First-principles data

OH-terminated amorphous SiO2 (4.1 OH nm⁻²), ZrCl4 adsorbed on a full inhibitor layer of (dimethylamino)trimethylsilane (bound by SiMe3(NMe2) + H* → SiC3H9* + C2H7N; 2.8 per nm²), less one molecule per cell,, A = 1.45 nm² per cell by transition-state theory on ωB97M-V//r²SCAN+rVV10 (remark: not checked against measurements; one patch of a glass that a learned potential made; the slab has a lower form; with estimated vibrations) => Arrhenius activation energy of molecular desorption (250 °C) 1.07 eV, log10 of the rate constant of molecular desorption in s⁻¹ (150 °C) 4.6, log10 of the rate constant of molecular desorption in s⁻¹ (250 °C) 7.0, log10 of the rate constant of molecular desorption in s⁻¹ (350 °C) 8.7